| formula | space group | method | remark | result | expt. |
|---|---|---|---|---|---|
| delafossite CuInO₂ | - | LDA | the highest of several in any direction | zone-center LO phonon frequency 727 1/cm | - |
| orthorhombic LaFeO3 | Pnma | rev-vdW-DF2 | - | magnetic moment per atom 0.60 μB per atom | saturation moment per atom 0.0088 μB (orthorhombic perovskite, single crystal, in a saturating field, weak ferromagnetic moment of canted antiferromagnet) |